DFT results

compound, space group, case, theory, remark, result
Y6CrIn2N3, C2/m, -, DFT (PBEsol), -, energy of mixing from Y2InN and Y2CrN in the R-3m structure -7.114 meV/atom; Poisson's ratio (Hill average) 0.282; longitudinal speed of sound in a polycrystal 4.841 km/s; transverse speed of sound in a polycrystal 2.665 km/s; elastic Debye temperature 325.1 K
CaO2Sr, "I41/amd, #141", -, DFT (r2SCAN), -, energy relative to the R-3m structure 6.29 meV/atom
HfTa2V3N6, P-6m2, -, r2SCAN+SOC, -, energy of formation -1.26 eV/atom
AuGeSc, "P63mc, #186", -0.5% uniaxial strain along [11-20], MACE-MPA-0 (machine-learned potential), -, "energy relative to the unstrained cell 0.141 meV/atom; uniaxial stress, positive in tension -0.476 GPa"
KNaTl2Cl4, P2/m, -, DFT (r2SCAN), without LO-TO splitting, top optical phonon 172 cm-1
YSc2In2N5, R-3m, -2.25% biaxial strain in the (0001) plane, DFT (PBEsol), -, lowest optical phonon at the zone centre (negative if imaginary) 84.01 cm⁻¹; mean lattice thermal conductivity at 300 K 11.93 W/(m K); lattice thermal conductivity across the c axis at 300 K 14.23 W/(m K); lattice thermal conductivity along the c axis at 300 K 7.323 W/(m K); mean lattice thermal conductivity at 300 K with a single isotope of each element 11.94 W/(m K)
AgLiS4Sc2, "I-4, #82", -, AM05, -, calculated band gap 1.97 eV
AuMoZr2, "Fm-3m, #225", -, HISS, -, calculated band gap 0.00 eV
HfO2Sn3Zr4, "Fmmm, #69", -, DFT (PBEsol), -, bulk modulus 114 GPa
AuCuGa2Se2Te2, "C2, #5", -, hybrid DFT (HSE06), -, energy of mixing from AuCuGa2Te4 and AuCuGa2Se4 in the I-42m structure 10.74 meV/atom
Be5HgS3Se3, "P3m1, #156", -, BEEF-vdW, -, energy of formation -0.69 eV/atom
MoS2Se2V, "P3m1, #156", at 4 GPa, rVV10, -, volume 18.3 Å³/atom